DFT results

r2SCAN+rVV10 predicts that TaSe₂/1L phosphorene has a Wad (unrelaxed) of 0.307 J/m², an interlayer distance of 3.41 Å, a WF of the contact of 5.60 eV and a shift of the vacuum level caused by the 2D overlayer of -0.357 eV.